DFT (LDA) gives zinc-blende SnGe a formation enthalpy of 0.0 eV per atom. DFT-PBE gives Fe2SeTe (P3m1) a formation enthalpy of 0.1 eV per atom. DFT-PBE gives TiPtSi (F-43m) a formation enthalpy of -0.9 eV per atom. MACE-MPA-0 (machine-learned potential) gives PbSiSb2 (R3m) (remark: doubtful: it includes the strain energy of another functional's geometry) a formation enthalpy of 0.2 eV per atom. DFT (r2SCAN) predicts that Ru4GeC3 (R3m) (remark: doubtful: it includes the strain energy of another functional's geometry) has a formation enthalpy of 0.4 eV per atom. DFT (LDA) gives PbCaTi2O6 (P4/mmm) a formation enthalpy of -3.0 eV per atom. PET-OMat-S (machine-learned potential) predicts that Cd3BiPAs2 (P-6m2) has a formation enthalpy of 0.1 eV per atom. DFT (LDA) gives ScB5P6 (Amm2) (remark: doubtful: it includes the strain energy of another functional's geometry) a formation enthalpy of 0.2 eV per atom. DFT-PBEsol gives PdCuPtSn (F-43m) (remark: doubtful: it includes the strain energy of another functional's geometry) a formation enthalpy of -0.4 eV per atom. DFT (LDA) predicts that MnPtS4 (P2/m) has a formation enthalpy of -0.6 eV per atom. MACE-MPA-0 (machine-learned potential) gives Ta8C3N5 (Pmm2) (Pmm2 ordered phase, 42% dissimilar pairs) a formation enthalpy of -0.8 eV per atom. PBE+D3(BJ) predicts that Cd2ZnI6 (P-3m1) has a formation enthalpy of -0.8 eV per atom. DFT (r2SCAN) predicts that W2AlC (P63/mmc) has a formation enthalpy of 0.0 eV per atom. DFT (LDA) predicts that MgZnO2 (P3m1) (remark: doubtful: it includes the strain energy of another functional's geometry) has a formation enthalpy of -2.2 eV per atom. DFT-PBE predicts that IrCoNiAl (F-43m) has a formation enthalpy of -0.3 eV per atom. DFT-PBE gives Li2TaNbS6 (R3) a formation enthalpy of -1.0 eV per atom. DFT-PBEsol predicts that Ir2Pd2AlAs (P4mm) has a formation enthalpy of -0.3 eV per atom. MACE-MPA-0 (machine-learned potential) gives cubic GeTe (Fm-3m) (remark: doubtful: it includes the strain energy of another functional's geometry) a formation enthalpy of -0.1 eV per atom. When GeTe (R3m) is measured, the formation enthalpy is -7.8 kcal/mol (298 K). PBE+D3(BJ) gives Ti2S3Se (P3m1) a formation enthalpy of -1.2 eV per atom. DFT (LDA) gives YLuSi2O7 (C2) (remark: doubtful: it includes the strain energy of another functional's geometry) a formation enthalpy of -3.7 eV per atom. PET-MAD-S 1.6 (machine-learned potential) predicts that ThVB4 (Cmmm) has a formation enthalpy of -0.7 eV per atom. MACE-MPA-0 (machine-learned potential) gives Cs2LiAlI6 (P4/mmm) a formation enthalpy of -1.2 eV per atom. DFT-PBE predicts that TaMoCN (P3m1) has a formation enthalpy of -0.4 eV per atom. DFT-PBE predicts that ScMn6Sn6 (P6/mmm) has a formation enthalpy of -0.1 eV per atom.